crystal  space group  case  functional  remark  result
gas-phase ion-pair formation e⁻ + InMe(acac) → InMe⁺ + acac⁻ + e⁻  -  acac: acetylacetonato  ωB97M-V//ωB97X-D3(BJ)  not checked against measurements  reaction threshold energy from thermochemistry at 0 K 7.07 eV
a-InGaZnO4 obtained at a quenching rate of 3 K ps⁻¹  -  In atom (bonded to 5 O; to 4 O without the defect; 3.46 Å from the defect) at an O vacancy holding one H (charge -1; as H on metal; the missing O was bonded to 3 Ga; nearest metals Ga at 1.9 Å, Ga at 2.4 Å, Ga at 2.5 Å, Ga at 2.7 Å and Zn at 3.4 Å)  LAK on r2SCAN geometries  such values missed their lab check, which had only other elements; a learned potential made the glass; it may ionize in a larger cell; metals trap two of the electrons, and in HSE06 such forms are almost never as stable as charge +1  indium-115 quadrupolar coupling C_Q 146 MHz
breakdown of CNH2 already adsorbed on Si-terminated Mo3Si(110) into NH2* and adsorbed C  -  -  harmonic transition-state theory on RPBE//rev-vdW-DF2  -  log10 of the rate constant of the forward reaction in s⁻¹ at 200 °C 2.2; log10 of the rate constant of the forward reaction in s⁻¹ at 300 °C 4.2; log10 of the rate constant of the forward reaction in s⁻¹ at 400 °C 5.6; base-10 logarithm of the per-site reverse rate constant in s⁻¹ at 300 °C and unit coverages 4.3
Ni2Si  Pnma  slip by [010] on (101), between atomic planes 0.77 Å apart, axes b < a < c  RPBE on r2SCAN geometries  not checked against measurements  unstable SFE with out-of-plane relaxation only 1593 mJ/m²
free pair of neutral chlorine and niobium atoms  -  lowest state found, E(AB) − E(A) − E(B)  scalar-relativistic r2SCAN  not checked against measurements  pair interaction energy at an interatomic distance of 0.25 Å 7613.8 eV; pair interaction energy at an interatomic distance of 0.3 Å 4999.9 eV; pair interaction energy at an interatomic distance of 0.35 Å 3484.1 eV; pair interaction energy at an interatomic distance of 0.4 Å 2474.8 eV; pair interaction energy at an interatomic distance of 0.45 Å 1759.3 eV; pair interaction energy at an interatomic distance of 0.5 Å 1284.6 eV
SiH3(NiPr2) adsorbate on 4H-SiC(0001) with a complete Si–OH termination layer  -  molecular adsorption, coverage 1.02 nm⁻²  HSE06-D3//r2SCAN+rVV10  not checked against measurements; an idealized termination  ΔE_ads (negative means binding) -0.53 eV
In-Ga-Zn oxide (amorphous, 1:1:4 metal atomic ratio)  -  Zn atom (bonded to 4 O; 3.30 Å from the defect) at an O vacancy holding one H (charge -1; as H on metal; the missing O was bonded to 4 Zn; nearest metals Zn at 1.1 Å, Zn at 1.6 Å, Zn at 2.2 Å, Zn at 3.2 Å and Zn at 3.3 Å)  LAK on r2SCAN geometries  such values missed their lab check; a learned potential made the glass; metals trap two of the electrons, and in HSE06 such forms are almost never as stable as charge +1; includes a lasting rearrangement of the glass  C_Q(⁶⁷Zn) -12.4 MHz
Zr3Cu4Si4  Immm  structure optimized with r2SCAN, axes chosen so that c > b > a  r2SCAN + spin-orbit coupling  -  average Fermi velocity 4.41 ×10⁵ m/s
CH2CCCHCHC adsorbed on Ir(211)  -  -  rev-vdW-DF2  -  net Bader charge of the adsorbate -0.78 e; adsorption-induced work function shift Δφ for a surface area of 1.09 nm² per adsorbate -0.57 eV; highest harmonic wavenumber of the adsorbate 3082 cm^-1
elementary step CH3C(CH)(CH3)N* → CH3C(CH)CH3* + N* on Si-terminated MoSi2(10-11) (hexagonal phase)  -  -  optB88-vdW//rev-vdW-DF2  the same calculation in rev-vdW-DF2 missed its lab check  transition-state energy relative to the adsorbed reactant 0.79 eV
CF3⁻ formation from gaseous CF3CH2OH by electron-induced dipolar dissociation with loss of CH2OH⁺  -  parent molecule: 2,2,2-trifluoroethanol  B2GP-PLYP-D3(BJ)//ωB97X-D3(BJ)  not checked against measurements  reaction threshold energy from thermochemistry at 0 K 9.82 eV
gas-phase protonolysis TS for SiH2Cl2 + HI → SiH2ClI + HCl  -  S = 0 pathway  ωB97X-D3(BJ)  -  Si···Cl separation in the bond undergoing cleavage 2.37 angstrom; MBO of the breaking Si–Cl bond 0.61; H···I separation in the bond undergoing cleavage 2.23 angstrom; MBO of the breaking H–I bond 0.21; bond-forming Si···I distance 2.72 angstrom; forming-bond Si-I Mayer BO 0.74